Relaxed structures from a DFT study of interstitial H near the interface of pseudomorphic In0.5Ga0.5P on GaAs(001)

They can include metastable forms and reference structures, such as a clean host or a free molecule. Learned potentials proposed many of the starting structures, and made any amorphous part.

A periodic cell (As96Ga152HIn40P96, net moment 1 μB), relaxed in HSE06:
385
Lattice="11.3359 11.3359 0 -11.3359 11.3359 0 0 0 33.8213" pbc="T T T"
Ga 0 0 0.644
Ga -2.834 2.834 0.612
Ga 2.834 2.834 0.612
Ga -5.668 5.668 0.644
Ga 0 5.668 0.645
Ga 5.668 5.668 0.645
Ga -8.502 8.502 0.612
Ga -2.834 8.502 0.612
Ga 2.834 8.502 0.613
Ga 8.502 8.502 0.613
Ga -5.668 11.336 0.644
Ga -0.001 11.336 0.645
Ga 5.668 11.336 0.645
Ga -2.835 14.17 0.613
Ga 2.834 14.17 0.613
Ga 0 17.004 0.645
As 1.406 1.439 2.048
As -1.406 4.23 2.048
As -4.262 7.107 2.048
As 1.405 7.106 2.047
As 7.074 7.107 2.048
As -7.075 9.898 2.047
As -1.407 9.898 2.048
As 4.262 9.898 2.048
As -4.263 12.774 2.047
As 1.405 12.775 2.047
As 7.074 12.775 2.047
As -7.075 15.566 2.048
As -1.407 15.566 2.047
As 4.262 15.567 2.047
As 1.406 18.443 2.047
As -1.406 21.234 2.047
Ga -2.834 5.669 3.442
Ga 2.833 5.668 3.443
Ga -8.502 11.337 3.443
Ga -2.835 11.337 3.442
Ga 2.834 11.337 3.442
Ga 8.502 11.337 3.443
Ga -2.834 17.005 3.443
Ga 2.834 17.005 3.442
Ga 0 2.835 3.485
Ga -5.669 8.503 3.484
Ga -0.001 8.502 3.484
Ga 5.668 8.503 3.485
Ga -5.669 14.17 3.485
Ga -0.001 14.171 3.485
Ga 5.668 14.171 3.484
Ga 0 19.839 3.484
As -4.246 4.26 4.882
As 1.421 4.26 4.883
As -1.423 7.078 4.882
As 4.245 7.078 4.882
As -9.915 9.928 4.883
As -4.247 9.928 4.883
As 1.421 9.927 4.881
As 7.09 9.928 4.882
As -7.091 12.746 4.883
As -1.423 12.746 4.882
As 4.246 12.746 4.881
As 9.913 12.746 4.883
As -4.247 15.596 4.882
As 1.421 15.597 4.882
As -1.422 18.415 4.882
As 4.245 18.415 4.883
Ga 0 0.002 6.303
Ga -2.834 2.836 6.299
Ga 2.833 2.835 6.3
Ga -5.668 5.669 6.302
Ga -0.001 5.669 6.303
Ga 5.667 5.669 6.303
Ga -8.502 8.504 6.3
Ga -2.835 8.503 6.299
Ga 2.833 8.503 6.299
Ga 8.502 8.504 6.299
Ga -5.669 11.337 6.303
Ga -0.002 11.336 6.301
Ga 5.668 11.338 6.302
Ga -2.835 14.171 6.299
Ga 2.835 14.172 6.297
Ga 0 17.006 6.302
As 1.415 1.42 7.721
As -1.417 4.251 7.721
As 4.25 4.251 7.72
As -4.253 7.088 7.719
As 1.415 7.088 7.72
As 7.083 7.088 7.718
As -7.085 9.919 7.721
As -1.418 9.919 7.719
As 4.25 9.919 7.718
As 9.919 9.919 7.72
As -4.253 12.756 7.72
As 1.416 12.756 7.714
As 7.083 12.757 7.72
As -1.417 15.587 7.718
As 4.251 15.588 7.719
As 1.416 18.425 7.72
Ga -0.001 2.836 9.139
Ga -2.835 5.67 9.139
Ga 2.833 5.67 9.139
Ga -5.669 8.503 9.138
Ga -0.002 8.504 9.138
Ga 5.667 8.504 9.136
Ga -8.503 11.338 9.14
Ga -2.835 11.337 9.138
Ga 2.832 11.339 9.135
Ga 8.501 11.338 9.139
Ga -5.669 14.172 9.139
Ga 0.001 14.17 9.132
Ga 5.667 14.173 9.138
Ga -2.835 17.006 9.136
Ga 2.834 17.006 9.138
Ga -0.001 19.84 9.139
As -1.418 1.421 10.558
As -4.253 4.252 10.558
As 1.415 4.252 10.558
As -7.085 7.089 10.558
As -1.418 7.089 10.558
As 4.251 7.09 10.555
As -9.921 9.92 10.559
As -4.253 9.919 10.558
As 1.415 9.922 10.554
As 7.082 9.919 10.555
As -7.086 12.757 10.559
As -1.414 12.756 10.552
As 4.248 12.757 10.555
As -4.252 15.588 10.556
As 1.416 15.584 10.552
As -1.418 18.424 10.556
Ga -0.003 0.002 11.976
Ga -2.835 2.837 11.979
Ga 2.834 2.838 11.98
Ga -5.67 5.671 11.976
Ga -0.002 5.67 11.975
Ga 5.667 5.672 11.972
Ga -8.502 8.505 11.98
Ga -2.836 8.505 11.979
Ga 2.833 8.508 11.973
Ga 8.5 8.504 11.976
Ga -5.67 11.337 11.976
Ga -0.001 11.339 11.974
Ga 5.664 11.338 11.97
Ga -2.829 14.173 11.971
Ga 2.832 14.172 11.977
Ga -0.001 17 11.967
As -1.423 4.261 13.399
As 4.248 4.263 13.394
As -4.249 7.081 13.397
As 1.421 7.086 13.389
As -7.094 9.932 13.4
As -1.423 9.93 13.395
As 4.244 9.931 13.393
As 9.912 9.927 13.395
As -9.915 12.748 13.396
As -4.236 12.746 13.385
As 1.42 12.748 13.395
As 7.083 12.748 13.389
As -1.422 15.596 13.393
As 4.244 15.597 13.395
As -4.247 18.415 13.395
As 1.422 18.405 13.385
Ga 0.002 2.835 14.796
Ga -2.837 5.671 14.837
Ga 2.836 5.682 14.825
Ga -5.671 8.506 14.796
Ga -0.001 8.506 14.793
Ga 5.666 8.506 14.79
Ga -8.507 11.342 14.844
Ga -2.835 11.338 14.836
Ga 2.832 11.339 14.835
Ga 8.491 11.337 14.827
Ga -5.652 14.172 14.779
Ga -0.001 14.172 14.794
Ga 5.665 14.171 14.793
Ga -2.833 17.006 14.834
Ga 2.832 17.005 14.836
Ga 0 19.824 14.78
As -1.433 1.452 16.224
As 1.395 4.26 16.222
As -7.079 7.111 16.233
As -1.411 7.115 16.229
As 4.262 7.112 16.23
As -4.267 9.904 16.233
As 1.405 9.901 16.232
As 7.07 9.9 16.231
As -7.057 12.793 16.218
As -1.407 12.776 16.233
As 4.259 12.776 16.232
As -4.259 15.569 16.229
As 1.404 15.568 16.233
As 7.066 15.572 16.23
As -1.408 18.442 16.23
As 1.388 21.219 16.219
Ga 2.883 2.925 17.633
Ga -5.673 5.673 17.635
Ga -0.011 5.682 17.638
Ga 5.68 5.683 17.631
Ga -5.673 11.341 17.641
Ga -0.002 11.338 17.636
Ga 5.665 11.338 17.636
Ga 11.251 11.294 17.604
Ga -0.002 17.006 17.637
Ga -2.847 2.845 17.671
Ga -8.506 8.507 17.673
Ga -2.839 8.507 17.668
Ga 2.833 8.505 17.668
Ga 8.492 8.496 17.665
Ga -2.834 14.173 17.668
Ga 2.832 14.172 17.669
H -8.814 11.652 17.882
P -9.657 12.476 18.761
P -1.472 4.334 18.959
P 4.216 4.369 18.977
P -4.186 6.992 18.96
P 1.472 7.006 18.965
P -7.118 9.98 18.982
P -1.475 10.005 18.964
P 4.193 10.005 18.964
P 9.832 9.988 18.98
P -4.193 12.67 18.965
P 1.473 12.67 18.965
P 7.137 12.671 18.965
P -1.474 15.672 18.966
P 4.192 15.673 18.965
P -4.192 18.34 18.968
P 1.473 18.337 18.966
In 0.024 2.799 20.325
Ga -2.828 5.662 20.402
Ga 2.833 5.681 20.411
In -5.649 8.482 20.376
In -0.002 8.505 20.372
In 5.666 8.504 20.371
Ga -2.833 11.336 20.406
Ga 2.832 11.337 20.404
Ga 8.487 11.339 20.414
In -5.667 14.168 20.37
In 0 14.17 20.372
In 5.664 14.172 20.372
Ga -2.833 17.004 20.406
Ga 2.834 17.004 20.407
In 0.002 19.837 20.371
Ga -8.455 11.29 20.474
P -4.123 4.229 21.801
P 1.551 4.215 21.785
P -1.538 7.099 21.801
P 4.126 7.11 21.808
P -9.801 9.885 21.829
P -4.119 9.895 21.806
P 1.542 9.901 21.803
P 7.202 9.899 21.809
P -7.195 12.776 21.826
P -1.542 12.772 21.803
P 4.124 12.773 21.803
P 9.798 12.77 21.793
P -4.126 15.567 21.803
P 1.541 15.568 21.804
P -1.542 18.441 21.804
P 4.129 18.435 21.807
Ga 2.835 2.838 23.244
In 0.005 5.652 23.187
In 5.668 5.668 23.201
Ga -2.827 8.498 23.238
Ga 2.831 8.504 23.239
Ga 8.5 8.502 23.238
In -5.654 11.329 23.213
In 0 11.336 23.202
In 5.662 11.337 23.206
In 11.328 11.34 23.207
Ga -2.833 14.17 23.237
Ga 2.833 14.17 23.238
Ga 8.504 14.165 23.232
In -0.001 17.003 23.202
In 5.671 16.998 23.203
Ga 2.838 19.825 23.249
P -1.526 4.252 24.631
P 4.14 4.259 24.639
P -4.136 7.076 24.636
P 1.528 7.072 24.63
P -7.194 9.921 24.64
P -1.526 9.922 24.638
P 4.135 9.925 24.64
P 9.804 9.923 24.64
P -9.806 12.746 24.637
P -4.131 12.747 24.642
P 1.529 12.747 24.638
P 7.197 12.745 24.637
P -1.529 15.592 24.637
P 4.14 15.589 24.639
P -4.139 18.415 24.637
P 1.529 18.407 24.644
In 0 2.833 26.054
Ga -2.831 5.664 26.05
Ga 2.834 5.669 26.054
In -5.664 8.498 26.055
In 0.003 8.496 26.051
In 5.667 8.502 26.054
Ga -8.501 11.334 26.053
Ga -2.829 11.334 26.057
Ga 2.832 11.336 26.056
Ga 8.499 11.334 26.056
In -5.667 14.169 26.054
In 0 14.169 26.054
In 5.668 14.166 26.055
Ga -2.834 17.003 26.054
Ga 2.836 16.998 26.058
In 0 19.836 26.054
P -4.137 4.255 27.469
P 1.53 4.256 27.47
P -1.528 7.077 27.469
P 4.138 7.079 27.471
P -9.806 9.923 27.47
P -4.136 9.923 27.471
P 1.528 9.921 27.47
P 7.196 9.923 27.472
P -7.197 12.746 27.47
P -1.527 12.746 27.473
P 4.138 12.746 27.473
P 9.806 12.746 27.47
P -4.138 15.592 27.471
P 1.529 15.589 27.473
P -1.53 18.414 27.471
P 4.14 18.413 27.471
In 0 -0.001 28.904
Ga -2.833 2.833 28.87
Ga 2.834 2.833 28.869
In -5.666 5.666 28.905
In 0.001 5.667 28.905
In 5.668 5.667 28.905
Ga -8.501 8.5 28.87
Ga -2.832 8.499 28.87
Ga 2.834 8.501 28.871
Ga 8.502 8.501 28.871
In -5.667 11.335 28.904
In 0.001 11.333 28.907
In 5.667 11.335 28.907
Ga -2.833 14.169 28.871
Ga 2.834 14.168 28.873
In 0 17.003 28.906
P -1.542 4.231 30.303
P 4.125 4.231 30.302
P -4.125 7.103 30.303
P 1.542 7.103 30.303
P -7.21 9.899 30.302
P -1.542 9.898 30.303
P 4.125 9.899 30.304
P 9.794 9.899 30.303
P -9.793 12.771 30.302
P -4.126 12.771 30.303
P 1.542 12.77 30.305
P 7.21 12.771 30.303
P -1.542 15.567 30.304
P 4.126 15.567 30.303
P -4.126 18.439 30.303
P 1.543 18.439 30.303
In 0.001 2.833 31.733
Ga -2.833 5.667 31.701
Ga 2.834 5.667 31.701
In -5.667 8.501 31.732
In 0 8.501 31.734
In 5.668 8.501 31.734
Ga -8.502 11.335 31.7
Ga -2.834 11.335 31.701
Ga 2.834 11.335 31.703
Ga 8.502 11.335 31.701
In -5.668 14.169 31.733
In 0 14.169 31.734
In 5.668 14.169 31.734
Ga -2.834 17.004 31.701
Ga 2.834 17.004 31.701
In 0 19.838 31.733
P -4.194 4.335 33.139
P 1.473 4.334 33.139
P -1.474 7.001 33.139
P 4.194 7.001 33.139
P -9.862 10.003 33.138
P -4.195 10.002 33.139
P 1.473 10.002 33.14
P 7.141 10.003 33.139
P -7.142 12.669 33.138
P -1.474 12.669 33.139
P 4.194 12.669 33.14
P 9.862 12.669 33.138
P -4.195 15.67 33.139
P 1.474 15.671 33.139
P -1.474 18.337 33.139
P 4.194 18.337 33.138

A periodic cell (As96Ga152HIn40P96, charge -1), relaxed in HSE06:
385
Lattice="11.3359 11.3359 0 -11.3359 11.3359 0 0 0 33.8213" pbc="T T T"
Ga 0 0.001 0.644
Ga -2.834 2.834 0.612
Ga 2.834 2.834 0.612
Ga -5.668 5.669 0.644
Ga 0 5.668 0.644
Ga 5.667 5.668 0.644
Ga -8.502 8.503 0.613
Ga -2.835 8.503 0.612
Ga 2.834 8.501 0.612
Ga 8.501 8.502 0.612
Ga -5.669 11.337 0.644
Ga -0.001 11.336 0.644
Ga 5.668 11.336 0.645
Ga -2.835 14.17 0.613
Ga 2.833 14.171 0.613
Ga -0.001 17.005 0.645
As 1.406 1.439 2.047
As -1.406 4.23 2.047
As -4.262 7.107 2.048
As 1.406 7.106 2.047
As 7.074 7.106 2.047
As -7.074 9.899 2.048
As -1.407 9.898 2.048
As 4.262 9.897 2.047
As -4.263 12.774 2.048
As 1.405 12.774 2.047
As 7.075 12.774 2.047
As -7.074 15.566 2.048
As -1.407 15.566 2.048
As 4.262 15.567 2.047
As 1.406 18.443 2.048
As -1.406 21.234 2.047
Ga -2.834 5.668 3.443
Ga 2.834 5.668 3.445
Ga -8.502 11.337 3.445
Ga -2.835 11.336 3.444
Ga 2.833 11.335 3.442
Ga 8.502 11.336 3.444
Ga -2.835 17.004 3.444
Ga 2.834 17.004 3.444
Ga 0.001 2.834 3.486
Ga -5.668 8.503 3.486
Ga 0 8.502 3.485
Ga 5.668 8.502 3.486
Ga -5.669 14.17 3.486
Ga 0 14.17 3.486
Ga 5.669 14.171 3.484
Ga 0 19.839 3.486
As -4.245 4.259 4.882
As 1.422 4.259 4.884
As -1.421 7.077 4.882
As 4.246 7.077 4.883
As -9.914 9.927 4.884
As -4.246 9.927 4.884
As 1.422 9.926 4.882
As 7.09 9.927 4.883
As -7.09 12.745 4.884
As -1.422 12.745 4.883
As 4.247 12.744 4.879
As 9.914 12.745 4.883
As -4.246 15.595 4.884
As 1.422 15.595 4.883
As -1.422 18.413 4.883
As 4.246 18.413 4.883
Ga 0.001 0.001 6.307
Ga -2.833 2.835 6.301
Ga 2.834 2.834 6.304
Ga -5.667 5.668 6.304
Ga 0 5.668 6.306
Ga 5.667 5.668 6.307
Ga -8.502 8.502 6.302
Ga -2.833 8.501 6.301
Ga 2.833 8.501 6.302
Ga 8.502 8.502 6.302
Ga -5.668 11.336 6.306
Ga 0 11.335 6.304
Ga 5.667 11.337 6.303
Ga -2.834 14.17 6.302
Ga 2.836 14.168 6.299
Ga 0 17.004 6.305
As 1.417 1.419 7.723
As -1.416 4.249 7.721
As 4.252 4.25 7.723
As -4.25 7.085 7.72
As 1.417 7.086 7.721
As 7.084 7.087 7.721
As -7.084 9.917 7.722
As -1.415 9.916 7.72
As 4.252 9.918 7.719
As 9.919 9.918 7.721
As -4.251 12.755 7.722
As 1.419 12.753 7.718
As 7.084 12.755 7.718
As -1.416 15.586 7.721
As 4.254 15.583 7.717
As 1.416 18.423 7.72
Ga 0.002 2.837 9.145
Ga -2.832 5.668 9.144
Ga 2.832 5.667 9.145
Ga -5.666 8.501 9.14
Ga 0.001 8.501 9.144
Ga 5.667 8.504 9.141
Ga -8.501 11.336 9.145
Ga -2.833 11.334 9.14
Ga 2.833 11.333 9.143
Ga 8.5 11.337 9.14
Ga -5.668 14.17 9.145
Ga 0.004 14.169 9.137
Ga 5.672 14.172 9.142
Ga -2.835 17.003 9.143
Ga 2.835 16.999 9.136
Ga 0.001 19.839 9.143
As -1.42 1.419 10.555
As -4.246 4.247 10.562
As 1.417 4.25 10.563
As -1.413 7.084 10.561
As 4.251 7.09 10.556
As -4.249 9.915 10.557
As 1.419 9.913 10.562
As 7.084 9.918 10.558
As -7.084 12.755 10.56
As -1.409 12.752 10.552
As 4.252 12.756 10.555
As -4.252 15.587 10.561
As 1.416 15.586 10.557
As -1.417 18.423 10.558
As 4.255 18.414 10.55
As 1.415 21.254 10.56
Ga -0.004 0.007 11.978
Ga -2.823 2.838 11.992
Ga -5.663 5.668 11.979
Ga 0.001 5.668 11.989
Ga 5.661 5.67 11.98
Ga -2.832 8.5 11.983
Ga 2.831 8.492 11.992
Ga 8.501 8.502 11.984
Ga -5.666 11.335 11.977
Ga 0.001 11.333 11.979
Ga 5.667 11.339 11.975
Ga -8.5 14.169 11.989
Ga -2.825 14.167 11.973
Ga 2.835 14.171 11.98
Ga -0.001 17.004 11.978
Ga 2.837 19.827 11.97
As 1.402 1.422 13.394
As -1.406 4.251 13.412
As 4.235 4.276 13.396
As -4.242 7.075 13.398
As 1.431 7.062 13.412
As -7.087 9.908 13.38
As -1.419 9.925 13.398
As 4.245 9.932 13.392
As 9.913 9.929 13.395
As -4.231 12.743 13.384
As 1.424 12.746 13.394
As 7.089 12.747 13.394
As -1.424 15.596 13.395
As 4.247 15.595 13.396
As -4.248 18.414 13.396
As 1.421 18.413 13.394
Ga -2.821 5.669 14.837
Ga -5.657 8.506 14.8
Ga 0.001 8.492 14.795
Ga 5.661 8.505 14.794
Ga -8.516 11.323 14.792
Ga -2.838 11.326 14.842
Ga 2.833 11.335 14.839
Ga 8.503 11.343 14.838
Ga -5.659 14.182 14.759
Ga 0 14.17 14.793
Ga 5.671 14.173 14.798
Ga -2.842 17 14.842
Ga 2.835 17.006 14.837
Ga 0.002 19.841 14.797
Ga 0.056 2.888 14.853
Ga 2.785 5.615 14.894
As -7.049 12.735 16.123
As -1.404 1.448 16.217
As -7.074 7.109 16.229
As -1.386 7.088 16.239
As 4.253 7.109 16.214
As -4.257 9.894 16.245
As 1.406 9.897 16.231
As 7.075 9.898 16.229
As -1.406 12.776 16.226
As 4.263 12.775 16.232
As -4.272 15.568 16.235
As 1.405 15.568 16.231
As 7.079 15.568 16.233
As -1.409 18.443 16.229
As 1.404 21.239 16.228
As 1.532 4.108 16.357
Ga 0.057 5.615 17.586
Ga -5.666 5.672 17.633
Ga 5.673 5.707 17.633
Ga -0.002 11.336 17.632
Ga 5.671 11.335 17.636
Ga 11.302 11.326 17.629
Ga -5.69 11.368 17.627
Ga -0.003 17.008 17.637
Ga -2.824 2.833 17.668
Ga -8.501 8.508 17.669
Ga -2.822 8.491 17.656
Ga 2.836 8.497 17.667
Ga 8.501 8.502 17.673
Ga -2.833 14.171 17.667
Ga 2.834 14.172 17.667
Ga -8.162 13.851 17.995
P -1.47 4.347 18.95
P 4.229 4.442 18.999
P -4.195 7.006 18.962
P 1.461 7.009 18.955
P -7.151 10.008 18.957
P -1.474 10.003 18.96
P 4.194 10.004 18.963
P 9.851 9.992 18.967
P -9.948 12.618 18.999
P -4.179 12.676 18.957
P 1.472 12.67 18.962
P 7.142 12.671 18.963
H -7.142 12.912 18.966
P -1.475 15.675 18.962
P 4.194 15.673 18.962
P -4.183 18.348 18.967
P 1.471 18.341 18.962
In -5.719 14.146 20.336
In -0.018 2.847 20.369
Ga -2.831 5.67 20.39
Ga 2.831 5.711 20.407
In -5.676 8.513 20.357
In -0.003 8.503 20.36
In 5.668 8.503 20.37
Ga -2.834 11.343 20.391
Ga 2.833 11.336 20.401
Ga 8.502 11.339 20.404
Ga -8.507 11.354 20.399
In -0.004 14.172 20.367
In 5.669 14.172 20.367
Ga -2.843 16.995 20.412
Ga 2.833 17.009 20.4
In 0.003 19.842 20.377
P -4.123 4.234 21.799
P 1.548 4.237 21.794
P -1.545 7.107 21.799
P 4.127 7.123 21.82
P -9.788 9.89 21.814
P -4.131 9.908 21.796
P 1.54 9.901 21.801
P 7.21 9.902 21.805
P -7.223 12.773 21.84
P -1.543 12.774 21.802
P 4.125 12.775 21.8
P 9.788 12.775 21.811
P -4.133 15.547 21.792
P 1.541 15.57 21.8
P -1.545 18.439 21.802
P 4.126 18.443 21.8
Ga 2.828 2.838 23.246
In -5.668 5.67 23.192
In 0.002 5.668 23.188
Ga -2.839 8.508 23.224
Ga 2.834 8.514 23.242
Ga 8.501 8.5 23.234
In -5.673 11.338 23.207
In -0.001 11.339 23.195
In 5.667 11.339 23.198
Ga -2.836 14.18 23.229
Ga 2.833 14.173 23.232
Ga 8.497 14.169 23.236
In -5.661 16.994 23.184
In -0.003 17.005 23.198
Ga 2.827 19.831 23.239
In 0.002 22.667 23.193
P -1.531 4.261 24.633
P 4.137 4.266 24.638
P -4.14 7.082 24.632
P 1.526 7.083 24.634
P -7.2 9.918 24.641
P -1.532 9.927 24.632
P 4.138 9.934 24.643
P 9.804 9.926 24.636
P -9.818 12.748 24.642
P -4.135 12.75 24.637
P 1.529 12.749 24.636
P 7.193 12.749 24.64
P -1.528 15.593 24.639
P 4.139 15.595 24.634
P -4.142 18.413 24.634
P 1.528 18.408 24.642
Ga -2.835 5.671 26.047
Ga 2.833 5.673 26.049
In -0.004 8.504 26.047
In 5.668 8.501 26.047
Ga -8.505 11.336 26.048
Ga -2.834 11.339 26.049
In -5.67 14.172 26.044
Ga -2.835 17.005 26.049
In -0.002 19.838 26.049
In -0.007 2.836 26.052
In -5.669 8.5 26.052
Ga 2.832 11.342 26.055
Ga 8.5 11.336 26.051
In 0 14.171 26.052
In 5.664 14.173 26.052
Ga 2.833 17.001 26.054
P -4.139 4.259 27.469
P 1.527 4.259 27.468
P -1.531 7.082 27.469
P 4.137 7.083 27.471
P -9.808 9.924 27.47
P -4.139 9.925 27.469
P 1.527 9.926 27.469
P 7.195 9.924 27.47
P -7.199 12.749 27.467
P -1.529 12.748 27.471
P 9.801 12.749 27.472
P 4.137 12.752 27.474
P -4.14 15.593 27.468
P 1.53 15.59 27.474
P -1.531 18.417 27.47
P 4.138 18.414 27.472
In -0.001 0.001 28.901
Ga -2.837 2.835 28.868
Ga 2.833 2.835 28.864
In -5.668 5.668 28.904
In -0.001 5.669 28.9
In 5.667 5.669 28.9
Ga -8.504 8.502 28.867
Ga -2.835 8.504 28.868
Ga 2.832 8.505 28.867
Ga 8.501 8.502 28.868
In -5.67 11.338 28.899
In -0.001 11.337 28.903
In 5.667 11.336 28.902
Ga -2.835 14.171 28.866
Ga 2.833 14.171 28.873
In -0.001 17.005 28.902
P -1.544 4.234 30.302
P 4.124 4.233 30.3
P -4.126 7.105 30.303
P 1.541 7.105 30.302
P -7.211 9.901 30.301
P -1.543 9.901 30.303
P 4.124 9.901 30.303
P 9.793 9.901 30.302
P -9.794 12.773 30.3
P -4.127 12.772 30.301
P 1.541 12.772 30.305
P 7.208 12.773 30.303
P -1.543 15.569 30.302
P 4.126 15.569 30.306
P -4.127 18.44 30.302
P 1.541 18.44 30.303
In 0 2.835 31.73
Ga -2.834 5.669 31.7
Ga 2.833 5.669 31.698
In -5.669 8.504 31.731
In -0.001 8.502 31.732
In 5.667 8.502 31.731
Ga -8.503 11.337 31.698
Ga -2.836 11.337 31.699
Ga 2.833 11.336 31.701
Ga 8.501 11.337 31.699
In -5.669 14.171 31.73
In -0.002 14.171 31.732
In 5.667 14.17 31.734
Ga -2.835 17.004 31.699
Ga 2.833 17.005 31.701
In -0.001 19.839 31.731
P -4.194 4.335 33.139
P 1.473 4.335 33.137
P -1.474 7.002 33.139
P 4.194 7.001 33.138
P -9.863 10.003 33.138
P -4.195 10.003 33.138
P 1.473 10.002 33.139
P 7.141 10.003 33.138
P -7.142 12.67 33.138
P -1.475 12.67 33.139
P 4.194 12.669 33.14
P 9.862 12.67 33.138
P -4.195 15.671 33.138
P 1.473 15.671 33.139
P -1.474 18.338 33.138
P 4.194 18.339 33.139
